Calculated properties

Within LDA (VWN), Ta$_3$Cu [P4/mmm] is found to have a calculated band gap of 0.0 eV.
cubic NaBH$_4$ [F-43m] was studied in DSH, where its calculated band gap equals 10.0 eV.